First-principles data

Task: estimate the r2SCAN result for CaCoSi3 (space group I4mm).
Answer: density 3.88 g/cm³, energy above competing phases 66 meV/atom, cohesive energy 4.58 eV/atom and states at Fermi level 0.39 per eV per atom

Q: What does r2SCAN+D4 give for C6S8 (space group P-1)?
A: The density is 2.02 g/cm³ and the energy above competing phases is 353 meV/atom.

Task: estimate the r2SCAN+U result for Li2Mn2O5 (space group C2/m).
Answer: density 4.15 g/cm³

Task: estimate the PBE result for Br6PbRb2 (space group Fm-3m).
Answer: density 4.15 g/cm³, energy above competing phases 62 meV/atom and cohesive energy 2.50 eV/atom

Q: What does r2SCAN+U give for Mn2O8V3 (space group R-3)?
A: The density is 4.36 g/cm³ and the energy above competing phases is 85 meV/atom.

Q: What does r2SCAN+rVV10 give for Al3O6Rh (space group Cm)?
A: The density is 4.69 g/cm³, the energy above competing phases is 67 meV/atom and the cohesive energy is 6.11 eV/atom.

Q: What does r2SCAN+U give for NiO3Tc (space group R3c)?
A: The density is 6.51 g/cm³ and the energy above competing phases is 33 meV/atom.

Task: estimate the r2SCAN+rVV10 result for Au3PbRb3Te (space group R3m).
Answer: density 7.53 g/cm³, energy above competing phases 104 meV/atom and cohesive energy 2.92 eV/atom

Task: estimate the r2SCAN+rVV10 result for LaSbTe (space group Pnma).
Answer: density 6.84 g/cm³, energy above competing phases 30 meV/atom and cohesive energy 4.65 eV/atom

Task: estimate the r2SCAN result for B5CeIr6 (space group P-6).
Answer: density 15.31 g/cm³, cohesive energy 6.74 eV/atom and states at Fermi level 0.388 per eV per atom

Task: estimate the PBE result for Cd2LaPd (space group Cmcm).
Answer: density 8.21 g/cm³, energy above competing phases -54 meV/atom, cohesive energy 2.95 eV/atom and states at Fermi level 0.47 per eV per atom

Task: estimate the r2SCAN result for Th2Rh3Ge (space group P63/mmc).
Answer: density 12.49 g/cm³, cohesive energy 6.25 eV/atom and states at Fermi level 0.384 per eV per atom

Q: What does r2SCAN give for F5Lu2ORb (space group Pm)?
A: The density is 7.55 g/cm³, the energy above competing phases is 119 meV/atom and the cohesive energy is 5.71 eV/atom.

Task: estimate the r2SCAN result for TlBCl4 (space group I41/amd).
Answer: density 3.37 g/cm³ and cohesive energy 3.37 eV/atom

Task: estimate the r2SCAN result for Co5Mn8Pd3 (space group Pm-3m).
Answer: density 8.42 g/cm³, cohesive energy 4.06 eV/atom and states at Fermi level 0.713 per eV per atom

Task: estimate the r2SCAN+U+rVV10 result for manganese oxyhydroxide (space group Cm).
Answer: density 3.98 g/cm³
In the lab, MnO(OH) (manganite, P21/c) shows a density of 4.3 g/cm³ (specific gravity).

Task: estimate the r2SCAN result for magnesium ferrite (space group R-3m).
Answer: density 4.48 g/cm³, energy above competing phases 41 meV/atom and cohesive energy 5.24 eV/atom
In the lab, MgFe2O4 (cubic, Fd-3m) shows a density of 4.52 g/cm³.

Q: What does r2SCAN give for In4La2Pt2Y3 (space group Pbam)?
A: The density is 8.11 g/cm³, the energy above competing phases is 8 meV/atom, the cohesive energy is 4.67 eV/atom and the states at Fermi level is 0.51 per eV per atom.

Task: estimate the r2SCAN result for Fe7ZnAs8 (space group Pbam).
Answer: density 7.06 g/cm³, energy above competing phases 89 meV/atom, cohesive energy 3.60 eV/atom and states at Fermi level 0.53 per eV per atom

Q: What does r2SCAN+U give for CrCs2O3 (space group Cmcm)?
A: The density is 4.52 g/cm³.

Q: What does optB86b-vdW give for antimony telluroiodide (space group Pnma)?
A: The density is 5.52 g/cm³.
As measured, it has a density of 5.96 g/cm³ (298 K, X-ray).

Q: What does r2SCAN+rVV10 give for K3Lu3Pt2S10 (space group Cm)?
A: The density is 5.00 g/cm³, the energy above competing phases is 87 meV/atom and the cohesive energy is 4.81 eV/atom.

Task: estimate the r2SCAN result for Ca2GaLi (space group Pmma).
Answer: density 2.23 g/cm³, cohesive energy 2.38 eV/atom and states at Fermi level 0.674 per eV per atom

Task: estimate the r2SCAN result for AlIn3Zr5 (space group P6_3/mcm).
Answer: density 7.01 g/cm³, cohesive energy 4.78 eV/atom and states at Fermi level 0.859 per eV per atom